With rev-vdW-DF2, we obtain for SiBrN(CH₃)₂(ads) on the mixed Si–Ti termination of C54-TiSi₂(131) (unit cell edges a < b < c) (remark: a pose with a barely broken bond is lower; some starts fell apart, so it may be short-lived) a net Bader charge on the adsorbate of -0.54 e, a work function change on adsorption (one adsorbate per 1.11 nm²) of -0.43 eV and a highest harmonic wavenumber of the adsorbate of 3040 cm-1.

Calculations on the reaction Ru(Me-amd)2(CO)2* → Ru(CH3NC(CH3)NCH2)(Me-amd)(CO)2* + H* on Ru/Si-terminated CsCl-type RuSi(110) (Me-amd: N,N'-dimethylacetamidinate) with harmonic transition-state theory on optB88-vdW//rev-vdW-DF2 (remark: the same calculation in rev-vdW-DF2 missed its lab check on barriers; the barrier may be too low, as DFT didn't follow the whole path) yield a log10 of the forward rate constant in s⁻¹ (200 °C) of 2.6, a log10 of the forward rate constant in s⁻¹ (300 °C) of 4.2, a log10 of the forward rate constant in s⁻¹ (400 °C) of 5.3, a log10 of the backward rate constant in s⁻¹ (300 °C, per site at unit coverages) of -6.6 and a log10 of the reaction probability per collision from the gas (300 °C) of -6.4.

Calculations on molybdenum on the silicon site at the undissociated 60° dislocation in Si (elemental silicon) in Fd-3m (Burgers vector 1/2⟨110⟩, line along ⟨110⟩, glide plane (111), core structure: glide set, with a 5/7 ring and its core atoms paired along the line, one defect per 15.4 Å of line) with r²SCAN (remark: this method missed its lab check; the clean dislocation would itself be charged) yield a binding energy to the dislocation (positive if they attract, charge 0) of 0.98 eV.

Calculations on interstitial vanadium diffusion in CaF₂ (calcium difluoride) in Fm-3m (path: the lowest for long-range travel, charge +2) with r²SCAN (remark: depends on the cell's size; the supercell may bias an open shell's anisotropy; not checked against measurements) yield a migration barrier at a hydrostatic volume change of -1.5% of 2.662 eV, a migration barrier at a hydrostatic volume change of +1.5% of 2.446 eV, a migration barrier at -2% biaxial strain in the (001) plane in the most favourable orientation of 2.671 eV, a migration barrier at +2% biaxial strain in the (001) plane in the most favourable orientation of 2.264 eV, a migration barrier at -1% strain under uniaxial stress along [110] in the most favourable orientation of 2.528 eV and a migration barrier at +1% strain under uniaxial stress along [110] in the most favourable orientation of 2.471 eV.